glassy In$_{2}$O$_{3}$-SnO$_{2}$-Ga$_{2}$O$_{3}$ (molar ratio 39.8:49.6:10.5) by r²SCAN with HSE06's shift (remark: a learned potential made the glass) => real part of the refractive index at 633 nm 2.094